1. NaLiMnO2 (P-4m2), start: HSE06: spin-polarised G₀W₀@HSE06 margin from the conduction edge up to the lowest empty d level by G0W0 from HSE06 3.20 eV
2. ZnNiF4 (Cmmm), start: HSE06: spin-polarised G₀W₀@HSE06 margin from the conduction edge up to the lowest empty d level by G0W0 from HSE06 1.46 eV
3. perovskite potassium vanadium trifluoride: spin-polarised G₀W₀@HSE06 margin from the conduction edge up to the lowest empty d level by G0W0 from HSE06 2.35 eV
4. CoCrF6 (P21/c), start: HSE06: spin-polarised G₀W₀@HSE06 margin from the conduction edge up to the lowest empty d level by G0W0 from HSE06 0.00 eV
5. Mn2GeRuO6 (R3), start: HSE06: spin-polarised G₀W₀@HSE06 margin from the conduction edge up to the lowest empty d level by G0W0 from HSE06 0.00 eV
6. Mg2VO3 (C2/m), start: HSE06: spin-polarised G₀W₀@HSE06 margin from the conduction edge up to the lowest empty d level by G0W0 from HSE06 1.34 eV
7. CdNi2O3 (P-3m1), start: HSE06: spin-polarised G₀W₀@HSE06 margin from the conduction edge up to the lowest empty d level by G0W0 from HSE06 1.91 eV
8. FeV(BO3)2 (R-3), start: HSE06: spin-polarised G₀W₀@HSE06 margin from the conduction edge up to the lowest empty d level by G0W0 from HSE06 0.00 eV
9. manganese(III) fluoride (C2/c), start: HSE06: spin-polarised G₀W₀@HSE06 margin from the conduction edge up to the lowest empty d level by G0W0 from HSE06 0.00 eV
10. eskolaite (chromia): spin-polarised G₀W₀@HSE06 margin from the conduction edge up to the lowest empty d level by G0W0 from HSE06 0.00 eV